With PET-OMat-S (machine-learned potential), we obtain for W4Ru3Ir (Fmm2) a volume of 15.1 Å³ per atom.
With rev-vdW-DF2, we obtain for triclinic PdSe6Br2 (P-1) a B0 of 21 GPa.
Calculations on tetragonal Zr-Nb-Fe-Co compound Zr2Nb2FeCo (P4212) with PET-OMat-S (machine-learned potential) yield a min. optical phonon freq. at Γ (imag. as negative) of 76.55 cm^-1.
In the lab, Ni2Ge (P63/mmc) shows a = 3.96 Å (NiAs type). With r2SCAN, we obtain for hexagonal nickel germanide Ni2Ge (P63/mmc) a lattice parameter a of 3.980 Å, a unit cell dimension c of 5.037 Å, a volumetric mass density of 9.134 g/cc and a nearest-neighbor distance averaged over all atoms of 2.371 Å.
With rSCAN, we obtain for Ni2Au (P-3m1) a magnetic moment per atom of 0.45 Bohr magnetons per atom.
With BLYP, we obtain for PtNi4 (I4/m) (+0.8% biaxial strain in the (001) plane) a D(E) averaged from about 0.2 eV below to about 0.2 eV above EF of 1.479 states/eV per atom, a DOS spin polarization near EF of -74.47 % and a largest single-site spin moment (m_max) of 0.644 μ_B.
Calculations on tetragonal Ag-Al compound Ag8Al (I4/mmm) with EAM (force field) yield a G_Hill of 29.87 GPa, an isotropic Young's modulus in the Voigt–Reuss–Hill (VRH) scheme of 81.49 GPa, an elastic stiffness c11 of 151.5 GPa, an elastic stiffness c12 of 60.10 GPa, an elastic stiffness c13 of 88.83 GPa and an elastic stiffness c33 of 121.7 GPa.
With PET-OMat-S (machine-learned potential), we obtain for tetragonal Co-Pd-Fe compound Co2Pd2Fe3 (I4mm) (remark: doubtful: it relaxed to a cell whose proportions differ from the given one's by over 8%) an E_form of 0.02 eV per atom.
Calculations on orthorhombic Ga5SeS4 (Immm) with PBEsol yield an E_form of -0.44 eV per atom.
With PET-MAD-S 1.6 (machine-learned potential), we obtain for Cd2MgSSe2 (P-3m1) an elastic stiffness c44 of 34.88 GPa, an isotropic Poisson ratio (VRH) of 0.279, a polycrystalline longitudinal elastic wave velocity vl of 4.524 km s⁻¹, an aggregate shear-wave velocity VS of 2.503 km s⁻¹ and a Debye temperature (elastic) of 300.0 K.
Calculations on tetragonal Cd4Sb2Te (I4/mmm) with PBEsol yield an E_form of 0.31 eV per atom.
Calculations on hexagonal Ni-Cu-Au compound Ni8CuAu3 (P-6m2) with EAM (force field) (remark: without LO-TO splitting) yield an ω_max(Γ) of 245 cm^-1.
With PET-MAD-S 1.6 (machine-learned potential), we obtain for monoclinic Ta-Nb-Pd compound TaNbPd6 (P21/m) (at 2 GPa) a volume of 15.1 Å³ per atom.
With PET-OMAD-S+D3(BJ) (machine-learned potential), we obtain for triclinic C8H6I4 (P-1) (at 1.5 GPa) a volume of 14.0 Å³ per atom.
Calculations on monoclinic vanadium iron sulfide VFe5S8 (Pm) ((001) plane strained biaxially by -2.4%) with r2SCAN yield a D(E) averaged from about 0.4 eV below to about 0.4 eV above EF of 0.626 states/eV per atom, a strain-induced change in total energy of 10.00 meV atom⁻¹ and a mean in-plane normal stress in the tension-positive convention of -4.311 GPa.
Calculations on BaVO3 (Pm-3m) (-3% uniaxial strain along [111]) with PBEsol (remark: doubtful) yield a magnetic moment per atom of 0.05 Bohr magnetons per atom.
With r2SCAN, we obtain for orthorhombic iridium boride Ir3B2 (Imma) a D(E) averaged from about 0.2 eV below to about 0.2 eV above EF of 0.329 states/eV per atom.
With r2SCAN, we obtain for BaBF5 (Pmn21) an electron band mass of 0.58 m0.
With HISS, we obtain for orthorhombic lanthanum iridium silicide LaIrSi2 (Cmcm) a D(E) averaged from about 0.2 eV below to about 0.2 eV above EF of 0.371 states/eV per atom.
Calculations on rhombohedral Zn2SeTe (R3m) with PET-OMat-S (machine-learned potential) yield a G_Hill of 23.42 GPa, an isotropic Young's modulus in the Voigt–Reuss–Hill (VRH) scheme of 60.41 GPa, an elastic stiffness c11 of 84.07 GPa, an elastic stiffness c12 of 31.81 GPa, an elastic stiffness c13 of 26.69 GPa and an elastic stiffness c33 of 91.75 GPa.
With r2SCAN+D3(BJ), we obtain for monoclinic C2N4O4Se3 (C2/c) (in the C2N4O4S3 lattice) a nearest-neighbor distance averaged over all atoms of 1.442 Å and a mean distance d_avg of the 2 nearest atoms from the Se site of 1.778 Å.
With PBEsol, we obtain for monoclinic Y4Cu4Se3STe4 (Pm) an electron band mass of 0.63 m0.
Calculations on tetragonal Ni-Co-Al compound Ni4CoAl5 (P4/mmm) with PET-OMat-S (machine-learned potential) yield a G_Hill of 74.20 GPa, an isotropic Young's modulus in the Voigt–Reuss–Hill (VRH) scheme of 192.8 GPa, an elastic stiffness c11 of 208.8 GPa, an elastic stiffness c12 of 133.1 GPa, an elastic stiffness c13 of 139.0 GPa and an elastic stiffness c33 of 202.9 GPa.
Calculations on InGa2BP4 (Imm2) with PET-OMAD-S (machine-learned potential) yield an E_form of -0.15 eV per atom.